Computed values

## tetragonal CoNiAl2 (P4/mmm)
r2SCAN results
⟨μ_spin(Co)⟩ including induced moments: 0.72 μB

## monoclinic Fe(BF4)F (C2/c)
r²SCAN+U results
separation between the lowest conduction band and the next one of the same spin: 0.04 eV
DOS effective mass m*_DOS (holes): 32 m_e
effective density of states in the valence band at 300 K: 4.6e+21 per cm³
spacing between the uppermost valence band and the next one of like spin: 1.67 eV